Simulation summary

GeSiN2O [Cm] (+1.2% uniaxial strain along [001]) was studied in GLLB-SC, where its calculated minimum vertical band gap equals 5.779 eV.
rhombohedral LiLa2FeO6 [R-3] (biaxial ε_∥ = +1.2%, (0001) plane) was studied in PBEsol, where its atomic volume equals 11.2 A^3/atom.